Compound & Symmetry & System & Theory & Remark & Result \\
\hline
Ti$_{5}$C$_{4}$O$_{2}$ & R-3m & (0001)-oriented surface & RPBE & on (0001), next to O and Ti & dissociative adsorption barrier of gas-phase H$_{2}$ (RPBE) 2.61 eV; RPBE energy of the H$_{2}$ dissociation transition state relative to the gas-phase molecule and clean surface 2.61 eV \\
TiScN$_{2}$ & R-3m & (10-14)-oriented surface & RPBE & on (10−14), next to N and Sc & dissociative adsorption barrier of gas-phase H$_{2}$ (RPBE) 0.82 eV; RPBE energy of the H$_{2}$ dissociation transition state relative to the gas-phase molecule and clean surface 0.82 eV; final-state energy E$_{FS}$ for H$_{2}$ dissociation (adjacent fragments, RPBE) 0.76 eV \\